Computed values

r²SCAN predicts that the (01-12) surface plane of AuRhS2 (R-3m) (S termination above AuRh) has a computed surface electronic gap of 0.92 eV.

r²SCAN predicts that the (11-20) surface plane of Sc3Ni2Zn3 (P-62m) (Sc termination above 2 Ni and, on the other side, 2 Sc termination above Zn) has a mean E_surf of 1.60 J m⁻² and an azimuthally averaged mean surface stress (tensile > 0) of 1.4 N/m.